Calculated properties

Crystal, Space group, System, Method, Remark, "d_min(Gd–N), q = -3 [angstrom]", Gadolinium displacement from the lattice site in the -3 charge state [angstrom], "d_min(Gd–N), q = -5 [angstrom]", Gadolinium displacement from the lattice site in the -5 charge state [angstrom]
alpha-Si3N4, P31c, "Gd on Si's site, on the 6c site with 4 N neighbours at a mean 1.74 Å", DD-RSH-CAM, this charge state isn't settled, 2.15, 0.35, 2.16, 0.91